Computed values

Compound & Space group & System & Theory & Surface formation energy [J/m²] \\
\hline
PtRu & Pmn21 & (1 0 0) surface, 8.2 Å thin film & DFT-PBEsol & 2.89 \\
NiCu & P-6m2 & (11-20) surface, 3.7 Å film & DFT-PBEsol & 2.40 \\